Task: estimate the DFT (PBE) result for the Pt-Ni compound PtNi5 in Cmmm, orthorhombic.
Answer: net moment 0.6 μB/atom